Simulation summary

When tetragonal Tb2Pd2In (space group P4/mbm) is calculated with r2SCAN, the average atomic basin volume of terbium from Bader analysis is 17.2 Å³, the average atomic basin volume of palladium from Bader analysis is 24.1 Å³ and the average atomic basin volume of indium from Bader analysis is 27.2 Å³.
We ran r2SCAN on rhombohedral SrCa2Rh3O8 (space group R3m) and found that its plasma frequency is 0.35 eV, its √⟨v_F²⟩ is 1.08 ×10⁵ m/s, its electrical resistivity times electron MFP is 474 ×10⁻¹⁶ Ω m², its lowest plasma frequency ωp is 0.05 eV, its maximum Drude plasma frequency is 0.43 eV and its product of resistivity and electron mean free path along the most favourable axis is 322 ×10⁻¹⁶ Ω m².
We ran r2SCAN on cubic CrMnRhZn (space group F-43m) and found that its local magnetic moment on Cr is -3.35 Bohr magnetons, its local magnetic moment on Mn is 3.71 Bohr magnetons, its local magnetic moment on Rh is 0.23 Bohr magnetons and its local magnetic moment on Zn is -0.04 Bohr magnetons.
We ran HSE06 on orthorhombic AgCuCo2F8 (space group Cmmm) and found that its calculated E_gap is 0.41 eV.